{"formula": "monoclinic Co2ZrLaSiGe", "sg": "P2/m", "case": "1/1 SL", "xc": "v2-sregTM", "density of states within about 0.4 eV of the Fermi energy [states/eV per atom]": 0.687}
{"formula": "Y4CdPdAg2", "sg": "P4/mmm", "case": "1 + 1 superlattice", "xc": "GGA-PBEsol", "density of states within about 0.4 eV of the Fermi energy [states/eV per atom]": 0.742}
{"formula": "orthorhombic AlPd2Ca", "sg": "Pmmn", "xc": "BEEF-vdW", "density of states within about 0.4 eV of the Fermi energy [states/eV per atom]": 0.382}
{"formula": "Pd", "sg": "Im-3m", "xc": "r2SCAN-L", "density of states within about 0.4 eV of the Fermi energy [states/eV per atom]": 1.301}
{"formula": "orthorhombic W3Mo", "sg": "Immm", "xc": "HSE", "density of states within about 0.4 eV of the Fermi energy [states/eV per atom]": 0.364}
{"formula": "tetragonal Al2CuCo2", "sg": "I4mm", "xc": "rev-vdW-DF2", "density of states within about 0.4 eV of the Fermi energy [states/eV per atom]": 0.595}
{"formula": "cubic ZnFe4Ta", "sg": "F-43m", "xc": "mBEEF", "density of states within about 0.4 eV of the Fermi energy [states/eV per atom]": 0.584, "spin polarization around the Fermi energy [%]": 1.58, "largest single-site spin moment (m_max) [μB]": 1.959}
{"formula": "tetragonal Pd2ErYAs2P2", "sg": "P4mm", "case": "1/1 SL", "xc": "PBEsol+SOC", "remark": "doubtful", "density of states within about 0.4 eV of the Fermi energy [states/eV per atom]": 1.217}
{"formula": "orthorhombic CuAlPd2", "sg": "Pmma", "case": "4/4 SL", "xc": "r²SCAN", "density of states within about 0.4 eV of the Fermi energy [states/eV per atom]": 0.340}
{"formula": "ZrTiPt2Si4", "sg": "Amm2", "case": "1 + 1 superlattice", "xc": "vdW-DF2", "density of states within about 0.4 eV of the Fermi energy [states/eV per atom]": 0.323}
{"formula": "Mo2AsP", "sg": "Pmm2", "case": "4 + 4 superlattice", "xc": "r²SCAN", "density of states within about 0.4 eV of the Fermi energy [states/eV per atom]": 0.424}
{"formula": "tetragonal Cu2Co8NbTa", "sg": "P-4m2", "case": "1/1 SL", "xc": "OFR2", "density of states within about 0.4 eV of the Fermi energy [states/eV per atom]": 1.144, "spin polarization around the Fermi energy [%]": -46.96, "largest single-site spin moment (m_max) [μB]": 1.098}
{"formula": "tetragonal Zn4AuCuPt2La2", "sg": "P-4m2", "case": "1/1 SL", "xc": "mBEEF", "density of states within about 0.4 eV of the Fermi energy [states/eV per atom]": 0.533}
{"formula": "orthorhombic Bi4InAlSr2", "sg": "Pmma", "case": "2/2 SL", "xc": "HISS+SOC", "remark": "doubtful: the k-mesh, or the interpolation on it, may be too coarse", "density of states within about 0.4 eV of the Fermi energy [states/eV per atom]": 0.413}
{"formula": "cubic Au2Li", "sg": "Fd-3m", "xc": "WC", "density of states within about 0.4 eV of the Fermi energy [states/eV per atom]": 0.269}
{"formula": "orthorhombic Al4RuOs", "sg": "Pmc2_1", "case": "1/1 SL", "xc": "HSE", "density of states within about 0.4 eV of the Fermi energy [states/eV per atom]": 0.300}
{"formula": "tetragonal Nb2CaSrO6", "sg": "P4/mmm", "case": "2/2 SL", "xc": "r²SCAN", "density of states within about 0.4 eV of the Fermi energy [states/eV per atom]": 0.249}
{"formula": "tetragonal Co2NiFeZr8", "sg": "P42_12", "case": "2/2 SL", "xc": "r²SCAN", "density of states within about 0.4 eV of the Fermi energy [states/eV per atom]": 1.037}
{"formula": "rhombohedral TmCsO2", "sg": "R-3m", "xc": "PBEsol+U", "density of states within about 0.4 eV of the Fermi energy [states/eV per atom]": 0.649, "spin polarization around the Fermi energy [%]": -94.88, "largest single-site spin moment (m_max) [μB]": 1.787}
{"formula": "tetragonal Co2Ir2SiGe", "sg": "P4mm", "case": "1/1 SL", "xc": "v2-sregTM", "remark": "doubtful: the cells may be in different spin or electronic states, so their differences needn't come from the stated change", "density of states within about 0.4 eV of the Fermi energy [states/eV per atom]": 0.861}
{"formula": "NiRuAl3", "sg": "Cmme", "case": "2 + 2 superlattice", "xc": "HSE03", "density of states within about 0.4 eV of the Fermi energy [states/eV per atom]": 0.300}
{"formula": "BaSrNi2S6", "sg": "P-3m1", "case": "2 + 2 superlattice", "xc": "r²SCAN", "remark": "doubtful: the average over energy may be far from the value at the Fermi level itself, and can even change the other way", "density of states within about 0.4 eV of the Fermi energy [states/eV per atom]": 0.368}
{"formula": "tetragonal PdTa", "sg": "P4/nmm", "xc": "PBEsol+SOC", "density of states within about 0.4 eV of the Fermi energy [states/eV per atom]": 0.625}
{"formula": "orthorhombic CoFeRu4Sc6", "sg": "Pmmm", "case": "1/1 SL", "xc": "HSE", "density of states within about 0.4 eV of the Fermi energy [states/eV per atom]": 0.447, "spin polarization around the Fermi energy [%]": -22.70, "largest single-site spin moment (m_max) [μB]": 2.968}